According to r²SCAN, KCaLaH6 in P-6, No. 174 has a shortest Ca–H distance of 2.30 Å, a shortest La–H distance of 2.39 Å and a shortest K–H distance of 2.56 Å.
At the r²SCAN level, Zr2TaB6 in P6/mmm, No. 191 shows a nearest-neighbour spacing d(B–B) of 1.79 Å, a shortest Ta–B distance of 2.49 Å and a shortest Zr–B distance of 2.51 Å.